Calculated properties

With r²SCAN molecular dynamics, we obtain for the recoil ejection of SiF2 from the surface of clean Si(100)-p(2×2) buckled-dimer surface after addition of 10.2 F atoms per nm² (T = 0 K, supercell area 1.18 nm², one trajectory following a 5.413 eV outward normal recoil of the whole SiF2 species, with its Si atom 1.49 Å deeper than the topmost atom and 2 Si–Si bonds to the surface) a magnetisation integrated within the SiF2 group's atomic spheres at t = 244.73 fs of 0.00 μB.